Within r2SCAN+rVV10, the reaction B-N + HBr → B-Br + H-N of one molecule with one B-N bond in sp²-hybridized amorphous BN (after reaction at a single typical 1.44 Å bond, target B originally 3-fold coordinated by N, leaving N 3-fold by B at 110° and 119° to the bond) (remark: the glass is a bond-switching model) is found to have a B–N distance (attacked atom to leaving atom) of 2.61 angstrom, a r(B_attacked–Br_molecule) of 1.98 angstrom, a Br(molecule)–H(transferred) distance of 2.74 angstrom and a separation between the departing nitrogen and the hydrogen being transferred of 1.02 angstrom.